First-principles data

InAl₄N₃As₂ (I-4m2, no. 119) / PET-OMAD-S (machine-learned potential) / VRH shear modulus G 53.33 GPa / E_VRH 139.6 GPa / elastic constant C11 183.7 GPa / elastic constant C12 89.25 GPa / elastic constant C13 102.2 GPa / elastic constant C33 145.3 GPa
BaCa₄Cd (P4/mmm, no. 123), -3% (001) biaxial strain / GGA-PBEsol (remark: doubtful) / strain energy 6.705 meV per atom
W2ReS5Te (Cm) / r2SCAN+D3(BJ) / atomic volume 19.3 Å^3/atom
ordered LiTa₀.₇₅Nb₀.₂₅O₃ (Im-3m, no. 229) / GGA-PBEsol / atomic volume 12.1 Å^3/atom
Mg₆SnS₈ (Fm-3m, no. 225) / GGA-PBEsol / atomic volume 18.7 Å^3/atom
PbFCl-type SrFI / GGA-PBEsol / calculated Eg^dir 4.337 eV
LaTi₂Ni (P4/mmm, no. 123) / HSE / lowest optical-branch frequency at the BZ center (negative for an imaginary mode) -30.83 cm-1
HfPt₂S₅Se (P3m1, no. 156) / r²SCAN (remark: doubtful: it includes the strain energy of another functional's geometry) / E_form -0.91 eV/atom
K₂GaH₅ (P4/mmm, no. 123) / DFT-LDA (remark: without LO-TO splitting) / ω_max(Γ) 1483 cm-1
AuGeAs₂ (C2/m, no. 12), -0.75% (010) biaxial strain / MVS / D(E) averaged from about 0.2 eV below to about 0.2 eV above EF 0.277 states/eV per atom / average vF 9.548 10⁵ m/s
Na3InCl6 (R-3) / GGA-PBEsol / E_form -1.58 eV/atom
Cu₂InSnSb₂ (R3m, no. 160) / PET-OMat-S (machine-learned potential) (remark: doubtful: it relaxed to a cell whose proportions differ from the given one's by over 8%) / bulk modulus K 65 GPa
BaCa₂SrNb₂O₉ (P-3m1, no. 164) / r²SCAN (remark: doubtful) / orientationally averaged effective hole mass (harmonic average) 1.979 m0
Ti₄Si₃Pt (Cmmm, no. 65) / r²SCAN / E_form -0.70 eV/atom
AlGa₃N₂AsSb (Pmm2, no. 25) / SCAN (remark: doubtful: it includes the strain energy of another functional's geometry) / E_form -0.12 eV/atom
GeTiO₄ (Cmmm, no. 65) / SevenNet-0 (machine-learned potential) / atomic volume 10.3 Å^3/atom
Ti₂PtPdIn₂ (P-6m2, no. 187) / BEEF-vdW / D(E) averaged from about 0.2 eV below to about 0.2 eV above EF 0.811 states/eV per atom
NbW₄MoC₆ (P-6m2, no. 187) / PET-OMat-S (machine-learned potential) / elastic constant C44 215.5 GPa / VRH Poisson's ratio 0.226 / longitudinal sound speed in the polycrystalline material 7.190 km s⁻¹ / shear sound speed (polycrystalline) 4.277 km s⁻¹ / Debye temperature from elastic constants 639.2 K
ScNiGe (P-62m, no. 189) / r²SCAN / atomic volume 15.3 Å^3/atom
Al4AsBi3 (Pmm2), on the lattice of Al4AsSb3 / LMBJ / calculated band gap 0.69 eV
Zr₄GeC₂As (P-6m2, no. 187) / GGA-PBEsol / elastic constant C44 124.5 GPa / VRH Poisson's ratio 0.247 / longitudinal sound speed in the polycrystalline material 6.505 km s⁻¹ / shear sound speed (polycrystalline) 3.769 km s⁻¹ / Debye temperature from elastic constants 493.4 K
Li2CdSiSe2Te2 (C2) / SevenNet-0 (machine-learned potential) / lowest optical-branch frequency at the BZ center (negative for an imaginary mode) 22.81 cm-1
Mg2GeSe4 (Fd-3m), at 4.5 GPa / HSE / atomic volume 21.5 Å^3/atom
B2 rhodium aluminide (Pm-3m, no. 221), uniaxially strained by +2% along [110], zero transverse strain / vdW-DF-cx (remark: without LO-TO splitting) / ω_max(Γ) 292 cm-1